PBE0 gives a W atom occupying a Hf lattice site in monoclinic HfO₄Zr (space group No. 7) (long-range-ordered alloy) a metastable transition level above valence band (-1/-2) of 5.44 eV. r2SCAN gives a random alloy of (Lu₀.₇₅Bi₀.₂₅)₂Ru₂O₇ (space group No. 227) a mixing energy of 1.7 meV/atom, an interaction parameter of 0.049 eV per shared site, a net spin moment of 0.00 μB/atom, a density of 8.72 g/cm³ and a volume above Vegard's law of 0.1 %.